With DD-RSH-CAM, we obtain for a Sr atom occupying a Ge lattice site (Sr_{Ge}) in cristobalite-like germanium diselenide [I-42d] a distance between Sr and its nearest neighbor Se in the +4 charge state of 3.03 Å, a Sr off-site displacement, q = +4 of 2.42 Å, a distance between Sr and its nearest neighbor Se in the +2 charge state of 2.89 Å, a Sr off-site displacement, q = +2 of 2.07 Å, a distance between Sr and its nearest neighbor Se in the 0 charge state of 2.83 Å and a Sr off-site displacement, q = 0 of 2.54 Å.